DFT results

HSE06 predicts that interstitial H near the interface of SiO2 on Si0.75Ge0.25(001) strained to Si (host a-SiO2, depth from interface 1: 0.6 Å, bonded neighbors: 1 Si at q = +1, 1 Si at q = -1) (remark: one site in one model; its rebonding leaves an atom further out short of a bond; this method missed its lab check) has an isotropic Si-29 hyperfine coupling of the atom with the most spin (charge state 0) of -223.5 MHz.
HSE06 gives a single Si vacancy in the near-interface region of SiO2 on (111)-oriented Si (4.7 Å into the Si from interface 2, at a site bonded to 4 Si) (remark: one site in one model; this method missed its lab check) an isotropic Si-29 hyperfine coupling of the atom with the most spin (charge state +1) of -196.4 MHz.
HSE06 gives a single Si vacancy in the near-interface region of HfO2 on (001)-oriented Si (1.6 Å into the Si from interface 2, the lower (001) face of Si against HfO2, at a site bonded to 4 Si) (remark: one site in one model; a charge may be bound only by the small cell; this method missed its lab check) an isotropic Si-29 hyperfine coupling of the atom with the most spin (charge state -1) of -280.8 MHz.
HSE06 predicts that a Ge vacancy near the interface of HfO2/SiO2 on Si0.75Ge0.25(001) strained to Si (4.5 Å into the Si0.75Ge0.25 from interface 4, the lower (001) face of Si0.75Ge0.25 against SiO2, at a site bonded to 1 Ge + 3 Si) (remark: one site in one model; this method missed its lab check) has an isotropic Si-29 hyperfine coupling of the atom with the most spin (charge state -1) of -558.3 MHz.